* Ba3Y4O9 in R3, Ce substituting for Y (site 3 of 4), 1 in 8: PBEsol+SOC net spin moment of the cell 0.986 μB, largest spin moment on one atom 0.648 μB, largest orbital moment on one atom, in size 0.460 μB
* Zn7S5Te2 in Cm, no. 8, neutral Zn monovacancy (V_Zn) (site 3 of 7), 28-atom supercell: GGA-PBEsol (remark: doubtful: it relaxed to a cell whose proportions differ from the given one's by over 8%) net spin moment of the cell 0.685 μB, largest spin moment on one atom 0.129 μB